gas-phase reaction AuCl(PEt3) → AuCl + PEt3 by PBE0-D3(BJ) => R(Au-P_LG) in the reactant, LG = leaving group 2.227 angstrom, total Wiberg-Mayer bond order to the leaving ligand 0.64, relaxed stretching force constant of the bond being broken 234 N/m, total Bader charge of the departing ligand in the reactant complex 0.50 e, electronic dissociation energy with fragments kept at their geometries in the reactant 326 kJ/mol
gas-phase reaction AuMe(PF3) → AuMe + PF3 by PBE0-D3(BJ) => R(Au-P_LG) in the reactant, LG = leaving group 2.222 angstrom, total Wiberg-Mayer bond order to the leaving ligand 0.59, relaxed stretching force constant of the bond being broken 199 N/m, total Bader charge of the departing ligand in the reactant complex 0.20 e, electronic dissociation energy with fragments kept at their geometries in the reactant 154 kJ/mol